[r2SCAN] Si (space group Fd-3m), cleavage through a sheet of Bi on Si sites in the (111) plane, 1.95 Bi per nm² or 1 per 4 primitive cells of the plane, neutral cell, cut between atomic planes 2.36 Å apart (remark: not checked against measurements; may depend on the slab's thickness; less certain, as the guest may lift the face's reconstruction): change in relaxed cleavage energy per bismuth atom (energy of segregation from the crystal to the cleaved surface, negative means embrittlement) = -2.24 eV, relative change in relaxed work of separation with respect to the pure crystal = -23.1 %, Griffith work of fracture after relaxation (both fracture surfaces together) = 2.33 J/m^2
[r2SCAN+rVV10 on r2SCAN geometries] copper (space group Fm-3m), decohesion at a (111) layer of bismuth atoms substituting for copper, bismuth sheet concentration 4.52/nm², equivalent to 1 in every 4 primitive planar cells, neutral supercell, split at an interlayer distance of 2.06 Å (remark: the same calculation in r2SCAN missed its lab check; the guests by themselves already part the crystal): change in relaxed cleavage energy per bismuth atom (energy of segregation from the crystal to the cleaved surface, negative means embrittlement) = -3.24 eV, relative change in relaxed work of separation with respect to the pure crystal = -63.0 %